DFT results

According to r2SCAN on HSE06 geometries, N on O's site next to Si on Ga's site in InGaZnO4 (P2/m) (Ga and Zn ordered in rows, charge +1, spin 1/2, on the O site with 2 Ga and 2 Zn at a mean 2.03 Å, about C1 symmetry, nucleus: In with 6 O at 2.13 to 2.28 Å, 3.26 Å from the atom with the most spin) (remark: the isotropic part lacks core polarization) has an isotropic part of the ¹¹⁵In hyperfine interaction of -10.8 MHz and a ¹¹⁵In dipolar hyperfine coupling T (A∥ = A_iso + 2T) of -0.30 MHz.
At the r2SCAN on HSE06 geometries level, an indium vacancy in bixbyite In2O3 (Ia-3) (charge +1, spin 1, on the In site with 6 O at a mean 2.19 Å, about C1 symmetry, nucleus: In with 6 O at 2.12 to 2.47 Å, 4.17 Å from the atom with the most spin, mean of 2 alike) (remark: a lower, rearranged state exists; the state is in doubt; the isotropic part lacks core polarization) shows an isotropic part of the ¹¹⁵In hyperfine interaction of -19.2 MHz and a ¹¹⁵In dipolar hyperfine coupling T (A∥ = A_iso + 2T) of 0.23 MHz.